{"compound": "N on Si's site with added H near the interface of nitrided SiO2 on Si(001)", "system": "d_int = 4.2 Å (in Si, from interface #1)", "method": "DFT-HSE06", "remark": "one site in one model; not checked against measurements", "passivation energy relative to H2 molecules (negative if exothermic) with the Fermi level at Si midgap [eV]": -0.92}
{"compound": "C on Si's site with added H near the interface of nitrided SiO2 on 4H-SiC(11-20)", "system": "d = 0.9 Å into 4H-SiC from interface 1", "method": "HISS", "remark": "one site in one model; the passivant doesn't stay bonded at the defect; not checked against measurements", "reaction energy of defect passivation against molecular H2, with the Fermi level half the band gap above the 4H-SiC valence band edge (positive if endothermic, negative if exothermic) [eV]": -1.22}
{"compound": "W on Ga's site with added H near the interface of amorphous SiO2 on amorphous InGaZnO4 (model 2)", "system": "1.8 Å into the amorphous InGaZnO4 from interface 1", "method": "DFT-HSE06", "remark": "one site in one model; includes a wider rearrangement of the stack; an unsure charge correction; the passivant doesn't stay bonded at the defect; not checked against measurements", "passivation energy with respect to molecular H2 for EF at midgap of amorphous InGaZnO4 (exothermic < 0) [eV]": -1.49}
{"compound": "V_As–H complex near the interface of Al2O3 with As-terminated In0.5Ga0.5As(001)", "system": "1.1 Å below the upper Al2O3/As-terminated In0.5Ga0.5As(001) interface (interface 1), in the In0.5Ga0.5As", "method": "HISS", "remark": "one site in one model; not checked against measurements", "E_pass (vs. H2 molecules, EF at In0.5Ga0.5As midgap, exothermic if negative) [eV]": -0.71}
{"compound": "O vacancy plus H close to the interface between orthorhombic-phase Hf0.5Zr0.5O2(100) and amorphous SiO2", "system": "within orthorhombic-phase Hf0.5Zr0.5O2 at a distance of 1.8 Å from interface 2", "method": "DFT-r2SCAN", "remark": "one site in one model; the passivant doesn't stay bonded at the defect; its depth differs with its charge; not checked against measurements", "passivation energy E_pass (H2-molecule reference, negative = exothermic) at midgap Fermi level of orthorhombic Hf0.5Zr0.5O2 [eV]": -0.62}
{"compound": "N on Si's site with added H near the interface of pseudomorphic Si0.75Ge0.25 on Si(001)", "system": "3.1 Å into the Si0.75Ge0.25 from interface 1", "method": "DFT-HSE06", "remark": "one site in one model; not checked against measurements", "E_pass (vs. H2 molecules, EF at Si0.75Ge0.25 midgap, exothermic if negative) [eV]": -0.69}
{"compound": "nitrogen-vacancy–hydrogen complex near the interface of Si3N4-capped polar Al0.25Ga0.75N", "system": "in Al0.25Ga0.75N, 1.4 Å from the metal-polar Al0.25Ga0.75N(0001)/Si3N4 interface (no. 1)", "method": "DFT-r2SCAN", "remark": "one site in one model; the passivant doesn't stay bonded at the defect; its depth differs with its charge; not checked against measurements", "E_pass (vs. H2 molecules, EF at Al0.25Ga0.75N midgap, exothermic if negative) [eV]": -0.32}
{"compound": "C_O with added H near the a-Al2O3/a-InGaZnO4 interface", "system": "2.8 Å from interface 1 on the amorphous InGaZnO4 side", "method": "DFT-r2SCAN", "remark": "one site in one model; includes a wider rearrangement of the stack; an unsure charge correction; the passivant doesn't stay bonded at the defect; its depth differs with its charge; not checked against measurements", "passivation energy with respect to molecular H2 for EF at midgap of amorphous InGaZnO4 (exothermic < 0) [eV]": -1.27}
{"compound": "N vacancy with 2 H atoms added near the interface between Al2O3 and GaN(0001)", "system": "depth 6.2 Å in the GaN, N-polar (000-1) face against Al2O3, interface 2", "method": "DFT-r2SCAN", "remark": "one site in one model; not checked against measurements", "E_pass (vs. H2 molecules, EF at GaN midgap, exothermic if negative) [eV]": 0.23}
{"compound": "N on Si's site with added H near the interface of HfO2 on Si(001)", "system": "1.8 Å into the Si from interface 1, the upper (001) face of Si against HfO2", "method": "DFT-r2SCAN", "remark": "one site in one model; includes a wider rearrangement of the stack; its depth differs with its charge; not checked against measurements", "passivation energy relative to H2 molecules (negative if exothermic) with the Fermi level at Si midgap [eV]": -1.03}
{"compound": "an N vacancy with added H near the interface of Al2O3 on Al0.25Ga0.75N(0001)", "system": "1.5 Å into the Al0.25Ga0.75N from interface 1, the Ga face, (0001), of Al0.25Ga0.75N against Al2O3", "method": "DFT-r2SCAN", "remark": "one site in one model; the defect moves or rebonds away from this site; includes a wider rearrangement of the stack; an unsure charge correction; the passivant doesn't stay bonded at the defect; its depth differs with its charge; not checked against measurements", "E_pass (vs. H2 molecules, EF at Al0.25Ga0.75N midgap, exothermic if negative) [eV]": 1.08}
{"compound": "N dangling-bond site backed by two Si with H added, close to the Si3N4/polar-GaN interfaces", "system": "3.3 Å inside the a-Si3N4 layer, measured from interface 1 with the Ga-face (0001) of GaN", "method": "DFT-r2SCAN", "remark": "one site in one model; the defect moves or rebonds away from this site; a lower structure may be missing; not checked against measurements", "E_pass (vs. H2 molecules, EF at GaN midgap, exothermic if negative) [eV]": -2.26}